BiTi2N (P63/mmc, hexagonal); r2SCAN; formation energy: -0.98 eV/atom
AuSr (P21/m, monoclinic); r2SCAN; formation energy: -0.82 eV/atom
Sr2Ba2Sb2S (I4/mmm, tetragonal); r2SCAN+rVV10; formation energy: -1.58 eV/atom
Pd2CaSi3 (C2/m, monoclinic); r2SCAN; formation energy: -0.56 eV/atom
Sc8CuIn3 (P63mc); r2SCAN; formation energy: -0.40 eV/atom
Al20V2Ce (Fd-3m, cubic); r2SCAN; formation energy: -0.24 eV/atom
Al2Cu3Sc (P63/mmc, hexagonal); r2SCAN; formation energy: -0.37 eV/atom
Ba4SiP4 (P42/nmc, tetragonal); r2SCAN+rVV10; formation energy: -1.18 eV/atom
CdNi4Th (F-43m, cubic); r2SCAN; formation energy: -0.32 eV/atom
YLa2S3 (P-3m1, trigonal); r2SCAN; formation energy: -2.38 eV/atom
K3NpV2S6 (C2/m); r2SCAN; formation energy: -1.55 eV/atom
Ba2Pd4Zn3In (P-4m2); r2SCAN; formation energy: -0.57 eV/atom
TaRbTeO6 (P-31c, trigonal); r2SCAN; formation energy: -2.06 eV/atom
MgMn4O8 (R-3m); r2SCAN+U; formation energy: -2.04 eV/atom
CuAg2Au (P4mm); r2SCAN; formation energy: 0.00 eV/atom
Zn8Rh2Ni (Immm, orthorhombic); r2SCAN; formation energy: -0.26 eV/atom